First-principles data

PBEsol gives a thin (111)-oriented layer of Al$_3$Ti (thickness ≈ 9 Å, Ir substituted for the outermost Al) a mean NN distance of 2.575 Å, a thickness between the outermost atoms of 6.920 Å and a minimum distance d$_{min}$ from a substitution site to any atom in the rest of the slab of 2.540 Å.
PBEsol gives tetragonal Zn$_4$RuSc$_2$ (space group P4/nmm, #129) a bulk elastic modulus of 115 GPa.
LDA gives neutral Si on the Fe site (14-fold site) in orthorhombic Al$_2$Fe$_5$Si (space group Fmmm, #69) (32 atoms/cell) a max. atomic spin moment m$_s$ of 2.103 Bohr magnetons.
PBEsol gives the (100) surface of tetragonal RuMnBaP$_2$ (space group I-4m2, #119) (7.8 Å thick film) a mean NN distance of 2.457 Å, a slab thickness between the outermost nuclei of 6.251 Å and a shortest interatomic contact of 2.233 Å.
PBEsol predicts that the (010) surface of monoclinic AgGeSiP$_3$ (space group Cm, #8) (3.8 Å thick film) has a specific surface energy of 0.63 J/m2.
PET-OMat-S (machine-learned potential) gives trigonal Al$_3$AgNi$_2$ (space group P3m1, #156) a ΔH$_f$ of -0.19 eV per atom.
HSE06+D3(BJ) predicts that the neutral S self-interstitial in monoclinic PtSnS$_2$Te$_2$ (space group Pm, #6) (pure-element reservoirs, 24-atom supercell) (remark: doubtful: it includes the strain energy of another functional's geometry) has a formation energy E$_f$ of 0.43 eV.
PBEsol predicts that a neutral O interstitial in rhombohedral In$_2$Ti$_2$N (space group R-3m, #166) (pure-element reservoirs, 35-atom supercell) has a formation energy E$_f$ of -2.52 eV.
SG4 predicts that neutral Ti on the Rh site in cubic Cu$_4$RhTi (space group F-43m, #216) (24 atoms/cell) has a D(E) averaged from about 0.4 eV below to about 0.4 eV above E$_F$ of 0.800 states/eV per atom.
HSE06 gives the (010) surface of MgSbSe2Br (space group C2/m) (7.9 Å film) a specific surface energy of 0.32 J/m2.
r²SCAN+SOC gives the (100) surface of Nb6WRh (space group I4/mmm) (11.4 Å film) a D(E) averaged from about 0.2 eV below to about 0.2 eV above E$_F$ of 0.961 states/eV per atom.
HISS predicts that a free-standing 2D crystal of triclinic Au$_2$SnF$_8$ (space group P-1, #2) (1-layer-thick film) (remark: doubtful) has an orientationally averaged effective hole mass (harmonic average) of 5.572 m_0.
r2SCAN gives a neutral Al vacancy (next to 8 Al and 2 Rh) in CaRhAl11 (space group P-1) (26-atom cell, from the pure elements) a formation energy E$_f$ of 0.42 eV.
AM05 predicts that the (010) surface of rhombohedral ordered Mg$_{0.2}$Hg$_{0.8}$Te (space group R3m, #160) (6.9 Å thick film) (remark: doubtful: the cell's symmetry or starting geometry may have kept it from a lower structure) has an electron affinity of 3.71 eV.
PBEsol gives a neutral N monovacancy (site 3 of 4) in tetragonal ordered Zr$_{0.875}$Ti$_{0.125}$N (space group P4/mmm, #123) (pure-element reservoirs, 32-atom supercell) a formation energy E$_f$ of 3.13 eV.
LDA gives the (0001) surface of hexagonal CaO (space group P6$_3$/mmc, #194) (9.5 Å thick film) (remark: doubtful: it includes the strain energy of another functional's geometry) a specific surface energy of 0.80 J/m2. Experimentally, CaO (Fm-3m) has a mean surface energy of 1.37 J/m² (powder, 296 K, surface enthalpy from heat of solution, heat of dissolution).
r2SCAN gives Ca incorporated on the Mg sublattice (6-fold site) in orthorhombic PdMg$_2$O$_4$ (space group Imma, #74) (1/16 substitution) a lattice parameter along the a axis of 5.974 Å, a b lattice parameter of 6.065 Å, a lattice parameter c of 8.561 Å, an average nearest-neighbor distance at the 6-coordinate dopant site of 2.249 Å and a change in average atomic volume of 1.641 %.
PBEsol predicts that monoclinic FeAsSe (space group P2$_1$/c, #14) has a calculated VBM–CBM gap of 0.54 eV. Experiment gives it a band gap of 0.6 eV (arsenopyrite type, ceramic, thermal gap, from data at 600-900 K, resistivity versus temperature).
r2SCAN gives Cs2NiCl5 (space group I4mm) a max. atomic spin moment m$_s$ of 0.851 Bohr magnetons.
r²SCAN+rVV10 gives Mg on the Cu site (Mg_Cu) in orthorhombic SnCuYS3 (space group Ama2, orthorhombic) (1 of 6 replaced) (remark: doubtful: it includes the strain energy of another functional's geometry) an energy of substitution of -0.30 eV.
vdW-DF-cx predicts that Ta substituting for Sc in LaSc2In3 (space group P4/mmm) (1 in 8) has a D(E) averaged from about 0.4 eV below to about 0.4 eV above E$_F$ of 0.855 states/eV per atom.
LDA gives Pt incorporated on the Ni sublattice in hexagonal NiY$_2$Ge$_3$ (space group P6/mmm, #191) (1/4 substitution) a D(E) averaged from about 0.4 eV below to about 0.4 eV above E$_F$ of 0.382 states/eV per atom.
r2SCAN predicts that Li incorporated on the Ga sublattice in chalcopyrite GaCuS$_2$ (space group I-42d, #122) (1/8 substitution) has an energy of substitution of 0.23 eV.
PET-OMAD-S (machine-learned potential) predicts that rhombohedral CuSr$_2$Si (space group R3m, #160) has an elastic tensor component C$_{44}$ of 37.42 GPa and a Poisson's ratio from the Hill-averaged bulk and shear moduli of 0.118.